Si(111) covered by 1 ML Br (one per top Si atom), etch step (*Si)3SiBr + Cl(g) → Si-Cl-Si, with the radical bridging the two atoms whose bond has parted (Cl• breaking the Si-Si back bond), 1.15 nm² slab cell by r²SCAN+rVV10 (remark: this method missed its lab check on barriers; a higher saddle may lie on the way; a lower path may exist; any barrier to the etchant's arrival is left out; semilocal DFT tends to lower or remove radicals' barriers; the saddle covers only a later part of the step; without the halogen atom's spin-orbit coupling) → energy of the transition state relative to the isolated reactants 0.62 eV